Pd3Si4 [R-3m], +2.4% biaxial strain in the (0001) plane | HLE17 | density of states N(E) averaged over approximately E_F ± 0.2 eV: 0.358 states/eV per atom
Cu4Si [I4/m], -1% uniaxial strain along [110] | rVV10 | density of states N(E) averaged over approximately E_F ± 0.2 eV: 0.260 states/eV per atom